Q: What does r2SCAN+rVV10 give for tetragonal (P42/nmc) Hf0.5Zr0.5O2 (clamped to the polar phase's (101) plane at 0% biaxial strain, in its own lowest orientation, one quasi-random Hf16Zr16O64 cell)?
A: The mean Born charge of hafnium is 5.32 e, the mean Born charge of zirconium is 5.40 e and the mean Born charge of oxygen is -2.68 e.

Q: What does r2SCAN+rVV10 give for orthorhombic Pca2₁ HfO<sub>2</sub> ((101) film, equibiaxial strain +1% (tensile positive))?
A: The mean Born charge of hafnium is 5.21 e and the mean Born charge of oxygen is -2.60 e.